First-principles data

r2SCAN+rVV10 predicts that wurtzite Al$_{0.67}$Sc$_{0.33}$N co-doped with Ca (8.33% of cation sites) and Hf (8.33% of cation sites) (stress-free, Al$_{24}$Sc$_{16}$Hf$_{4}$Ca$_{4}$N$_{48}$ SQS supercell, one configuration) has an average internal parameter u of 0.4094.
r2SCAN+rVV10 predicts that the band of the bend of OH bonded to Ga and Si (one mode per cell) at the reacting site after the step Ga-O-H* + HfCl4 → Ga-O-HfCl3* + HCl (earlier: GaMe3 binds at O-H and loses Me as CH4, then H2O replaces the grafted group's Me with OH, releasing CH4 (twice)) on α-cristobalite SiO$_{2}$(101) surface with 4.9 single silanol groups per nm² (1.6 nm² surface cell) (remark: such values missed their lab check in r2SCAN+rVV10; the product may have lower forms) has a harmonic wavenumber of 1030 cm^-1.